Simulation summary

[r2SCAN meta-GGA] cubic TaFeCo4 in F-43m: net magnetic moment μ = 1.45 Bohr magnetons per atom
[DFT-LDA] rhombohedral Mg2Sn5S5Se2 in R3m, in the unit cell of Mg2Pb5S5Se2: N(E) within ~0.4 eV of E_F = 0.062 states/eV per atom
[DFT (PBEsol)] cubic TiTaFeCo in F-43m: elastic stiffness constant C12 = 165.0 GPa, elastic stiffness constant C44 = 68.09 GPa, largest local spin magnetic moment μ_spin = 1.004 Bohr magnetons, MAE (positive for easy axis) = 0.000 meV atom⁻¹, uniaxial magnetocrystalline anisotropy constant K_u (positive for easy axis) = 0.000 MJ/m³, μ_orb of the most magnetic element = 0.057 Bohr magnetons
[r2SCAN meta-GGA] tetragonal CoGe2 in P42/mnm, +2% (001) biaxial strain: ε_⊥ (normal to the (001) plane) = -2.070 %